First-principles data

DFT-r2SCAN predicts that a (120)-oriented surface of GeMg2N4Si [No. 31] has a surface energy of 1.74 J/m2.
DFT-r2SCAN gives a (221)-oriented surface of Ge2Hf2Zr [No. 127] a surface energy of 1.87 J/m2.
DFT-r2SCAN predicts that a (0001)-oriented surface of Al3Hf5N [No. 193] has a surface energy of 2.11 J/m2.
DFT-r2SCAN predicts that the (210) surface of Nb3Mo [Fm-3m] has a surface energy of 2.66 J/m2.
r2SCAN+rVV10 gives a (001)-oriented surface of In2S7SnSr2 [No. 11] (remark: perhaps lowered by a distortion) a surface energy of 0.73 J/m2.
DFT-r2SCAN gives a (10-10)-oriented surface of Fe4GaMn [No. 156] a surface energy of 2.00 J/m2.
DFT-r2SCAN gives a (411)-oriented surface of tetragonal Ge3Nb5 a surface energy of 2.15 J/m2.
DFT-r2SCAN gives a (110)-oriented surface of B2Nb3 [No. 127] a surface energy of 3.46 J/m2.
DFT-r2SCAN gives the (111) surface of La2InO [Cmcm] a surface energy of 0.71 J/m2.
DFT-r2SCAN gives a (10-1)-oriented surface of RbS5Ta [No. 14] a surface energy of 0.15 J/m2.
r2SCAN+rVV10 predicts that the (111) surface of Rb2Te3 [Pnma] has a surface energy of 0.27 J/m2.
DFT-r2SCAN predicts that the (01-18) surface of Ta5Ga2C3 [R-3m] has a surface energy of 2.38 J/m2.
DFT-r2SCAN gives a (10-11)-oriented surface of In2Se6Zn3 [No. 146] (remark: may be polar) a surface energy of 0.50 J/m2.
DFT-r2SCAN gives a (01-12)-oriented surface of Ca3GeN3 [No. 148] a surface energy of 1.02 J/m2.
DFT-r2SCAN predicts that a (201)-oriented surface of HfN4Y3 [No. 65] has a surface energy of 1.22 J/m2.
DFT-r2SCAN gives a (010)-oriented surface of Ag3Ba3Zn [No. 63] a surface energy of 0.45 J/m2.